[r2SCAN+rVV10] hexagonal Y₂AsTe (space group P6₃/mmc): plasma frequency ωp = 3.46 eV, RMS Fermi velocity = 5.31 ×10⁵ m/s, bulk resistivity × electron mean free path = 22.2 ×10⁻¹⁶ Ω m², lowest Drude plasma frequency = 1.22 eV, plasma frequency along the direction where it is highest = 4.15 eV, resistivity × MFP along the best axis = 15.6 ×10⁻¹⁶ Ω m²
[DFT (r2SCAN)] Ti3Ni3GeSi2 (space group P-62m): plasma frequency ωp = 1.81 eV, RMS Fermi velocity = 1.66 ×10⁵ m/s, bulk resistivity × electron mean free path = 27.1 ×10⁻¹⁶ Ω m², lowest Drude plasma frequency = 1.55 eV, plasma frequency along the direction where it is highest = 2.25 eV, resistivity × MFP along the best axis = 20.5 ×10⁻¹⁶ Ω m²
[DFT (r2SCAN)] tetragonal Sr₂LaRh₄Sn₃ (space group P4̄m2): plasma frequency ωp = 2.40 eV, RMS Fermi velocity = 3.33 ×10⁵ m/s, bulk resistivity × electron mean free path = 29.6 ×10⁻¹⁶ Ω m², lowest Drude plasma frequency = 0.94 eV, plasma frequency along the direction where it is highest = 2.87 eV, resistivity × MFP along the best axis = 20.9 ×10⁻¹⁶ Ω m²
[DFT (r2SCAN)] tetragonal Zr₂Ti₂BiAs (space group I4mm): plasma frequency ωp = 2.05 eV, RMS Fermi velocity = 2.31 ×10⁵ m/s, bulk resistivity × electron mean free path = 31.0 ×10⁻¹⁶ Ω m², lowest Drude plasma frequency = 1.40 eV, plasma frequency along the direction where it is highest = 2.30 eV, resistivity × MFP along the best axis = 24.7 ×10⁻¹⁶ Ω m²
[DFT (r2SCAN)] hexagonal Ti₂IrPdGa₂ (space group P6̄m2): plasma frequency ωp = 3.36 eV, RMS Fermi velocity = 3.00 ×10⁵ m/s, bulk resistivity × electron mean free path = 15.1 ×10⁻¹⁶ Ω m², lowest Drude plasma frequency = 3.09 eV, plasma frequency along the direction where it is highest = 3.84 eV, resistivity × MFP along the best axis = 11.3 ×10⁻¹⁶ Ω m²
[r2SCAN+rVV10] monoclinic La₄GeSb₂Se (space group P2/m): plasma frequency ωp = 1.44 eV, RMS Fermi velocity = 4.81 ×10⁵ m/s, bulk resistivity × electron mean free path = 120 ×10⁻¹⁶ Ω m², lowest Drude plasma frequency = 1.39 eV, plasma frequency along the direction where it is highest = 1.49 eV, resistivity × MFP along the best axis = 113 ×10⁻¹⁶ Ω m²
[DFT (r2SCAN)] rhombohedral Sr₃YPt₈ (space group R3m): plasma frequency ωp = 4.02 eV, RMS Fermi velocity = 3.70 ×10⁵ m/s, bulk resistivity × electron mean free path = 12.6 ×10⁻¹⁶ Ω m², lowest Drude plasma frequency = 3.99 eV, plasma frequency along the direction where it is highest = 4.09 eV, resistivity × MFP along the best axis = 12.6 ×10⁻¹⁶ Ω m²
[DFT (r2SCAN)] trigonal YPdPt₂Si₂ (space group P3̄m1): plasma frequency ωp = 5.08 eV, RMS Fermi velocity = 7.29 ×10⁵ m/s, bulk resistivity × electron mean free path = 16.8 ×10⁻¹⁶ Ω m², lowest Drude plasma frequency = 1.55 eV, plasma frequency along the direction where it is highest = 6.13 eV, resistivity × MFP along the best axis = 11.9 ×10⁻¹⁶ Ω m²
[r2SCAN+rVV10] CsCl-type europium monotelluride: plasma frequency ωp = 1.35 eV, RMS Fermi velocity = 3.29 ×10⁵ m/s, bulk resistivity × electron mean free path = 96.1 ×10⁻¹⁶ Ω m², degree of transport spin polarisation = 100 %
[r2SCAN+rVV10] monoclinic TaPdTe₂ (space group P2₁/c): plasma frequency ωp = 1.78 eV, RMS Fermi velocity = 2.97 ×10⁵ m/s, bulk resistivity × electron mean free path = 49.9 ×10⁻¹⁶ Ω m², lowest Drude plasma frequency = 1.05 eV, plasma frequency along the direction where it is highest = 2.59 eV, resistivity × MFP along the best axis = 26.3 ×10⁻¹⁶ Ω m²
[DFT (r2SCAN)] orthorhombic La₃IrAg (space group Pnma): plasma frequency ωp = 2.18 eV, RMS Fermi velocity = 2.51 ×10⁵ m/s, bulk resistivity × electron mean free path = 28.4 ×10⁻¹⁶ Ω m², lowest Drude plasma frequency = 1.80 eV, plasma frequency along the direction where it is highest = 2.73 eV, resistivity × MFP along the best axis = 18.8 ×10⁻¹⁶ Ω m²
[DFT (r2SCAN)] MnNi5Zn2 (space group I4/mmm): plasma frequency ωp = 3.46 eV, RMS Fermi velocity = 3.13 ×10⁵ m/s, bulk resistivity × electron mean free path = 14.9 ×10⁻¹⁶ Ω m², lowest Drude plasma frequency = 2.82 eV, plasma frequency along the direction where it is highest = 3.74 eV, resistivity × MFP along the best axis = 13.3 ×10⁻¹⁶ Ω m²
[DFT (r2SCAN)] cubic TaNbVRu (space group F4̄3m): plasma frequency ωp = 4.97 eV, RMS Fermi velocity = 5.64 ×10⁵ m/s, bulk resistivity × electron mean free path = 11.9 ×10⁻¹⁶ Ω m², degree of transport spin polarisation = -59 %
[DFT (r2SCAN)] Ti6Pd5Sb (space group Cmmm): plasma frequency ωp = 3.43 eV, RMS Fermi velocity = 3.16 ×10⁵ m/s, bulk resistivity × electron mean free path = 13.8 ×10⁻¹⁶ Ω m², lowest Drude plasma frequency = 2.94 eV, plasma frequency along the direction where it is highest = 3.70 eV, resistivity × MFP along the best axis = 12.1 ×10⁻¹⁶ Ω m²
[DFT (r2SCAN)] tetragonal ZrCr₂ (space group I4₁/amd): plasma frequency ωp = 2.69 eV, RMS Fermi velocity = 2.48 ×10⁵ m/s, bulk resistivity × electron mean free path = 18.0 ×10⁻¹⁶ Ω m², lowest Drude plasma frequency = 2.58 eV, plasma frequency along the direction where it is highest = 2.91 eV, resistivity × MFP along the best axis = 15.2 ×10⁻¹⁶ Ω m²
[DFT (r2SCAN)] Pd5Cu (space group C2/m): plasma frequency ωp = 5.33 eV, RMS Fermi velocity = 3.72 ×10⁵ m/s, bulk resistivity × electron mean free path = 8.57 ×10⁻¹⁶ Ω m², lowest Drude plasma frequency = 4.90 eV, plasma frequency along the direction where it is highest = 5.68 eV, resistivity × MFP along the best axis = 7.50 ×10⁻¹⁶ Ω m²
[DFT (r2SCAN)] tetragonal FeNi₉Cu₂ (space group P4/mmm): plasma frequency ωp = 5.66 eV, RMS Fermi velocity = 4.40 ×10⁵ m/s, bulk resistivity × electron mean free path = 9.13 ×10⁻¹⁶ Ω m², lowest Drude plasma frequency = 5.60 eV, plasma frequency along the direction where it is highest = 5.78 eV, resistivity × MFP along the best axis = 9.01 ×10⁻¹⁶ Ω m²
[DFT (r2SCAN)] V3PtC (space group Pm-3m): plasma frequency ωp = 2.88 eV, RMS Fermi velocity = 2.60 ×10⁵ m/s, bulk resistivity × electron mean free path = 16.5 ×10⁻¹⁶ Ω m²
[r2SCAN+rVV10] tetragonal La₅PdTe₄ (space group I4/mmm): plasma frequency ωp = 2.65 eV, RMS Fermi velocity = 3.48 ×10⁵ m/s, bulk resistivity × electron mean free path = 26.2 ×10⁻¹⁶ Ω m², lowest Drude plasma frequency = 2.50 eV, plasma frequency along the direction where it is highest = 2.72 eV, resistivity × MFP along the best axis = 24.6 ×10⁻¹⁶ Ω m²
[DFT (r2SCAN)] tetragonal La₂Sc₂Sn₂O (space group I4/mmm): plasma frequency ωp = 1.94 eV, RMS Fermi velocity = 3.33 ×10⁵ m/s, bulk resistivity × electron mean free path = 46.0 ×10⁻¹⁶ Ω m², lowest Drude plasma frequency = 1.49 eV, plasma frequency along the direction where it is highest = 2.13 eV, resistivity × MFP along the best axis = 39.5 ×10⁻¹⁶ Ω m²
[DFT (r2SCAN)] Fe4RhIr3 (space group Pmmm): plasma frequency ωp = 1.92 eV, RMS Fermi velocity = 2.78 ×10⁵ m/s, bulk resistivity × electron mean free path = 44.6 ×10⁻¹⁶ Ω m², lowest Drude plasma frequency = 1.80 eV, plasma frequency along the direction where it is highest = 2.11 eV, resistivity × MFP along the best axis = 32.7 ×10⁻¹⁶ Ω m²
[DFT (r2SCAN)] SrAg2Au (space group R3m): plasma frequency ωp = 5.01 eV, RMS Fermi velocity = 8.72 ×10⁵ m/s, bulk resistivity × electron mean free path = 18.0 ×10⁻¹⁶ Ω m², lowest Drude plasma frequency = 3.65 eV, plasma frequency along the direction where it is highest = 5.57 eV, resistivity × MFP along the best axis = 15.3 ×10⁻¹⁶ Ω m²
[DFT (r2SCAN)] monoclinic RhCu₂Zn₆ (space group C2/m): plasma frequency ωp = 6.29 eV, RMS Fermi velocity = 8.70 ×10⁵ m/s, bulk resistivity × electron mean free path = 11.5 ×10⁻¹⁶ Ω m², lowest Drude plasma frequency = 5.67 eV, plasma frequency along the direction where it is highest = 7.29 eV, resistivity × MFP along the best axis = 8.53 ×10⁻¹⁶ Ω m²
[DFT (r2SCAN)] hexagonal Hf₆MnP₂ (space group P6̄2m): plasma frequency ωp = 2.30 eV, RMS Fermi velocity = 2.72 ×10⁵ m/s, bulk resistivity × electron mean free path = 26.5 ×10⁻¹⁶ Ω m², lowest Drude plasma frequency = 1.51 eV, plasma frequency along the direction where it is highest = 3.37 eV, resistivity × MFP along the best axis = 12.5 ×10⁻¹⁶ Ω m²